With r2SCAN, we obtain for PbSnMgTe$_3$ (Imm2) a calculated minimum vertical band gap of 1.200 eV.

With HISS, we obtain for C$_{20}$H$_{16}$Br$_2$ (P$\bar{1}$) (+0.75% (001) biaxial strain) a calculated minimum vertical band gap of 4.705 eV.

With HSE06, we obtain for AgVO$_3$ (silver metavanadate) (C2/m) a calculated minimum vertical band gap of 2.974 eV and a median energy of optical transitions of 6.736 eV.

Calculations on 24R-SiC (R3m) with r²SCANh yield a calculated minimum vertical band gap of 3.884 eV. Experimentally, SiC (3C, F-43m) has a smallest direct gap of 6.0 eV (298 K).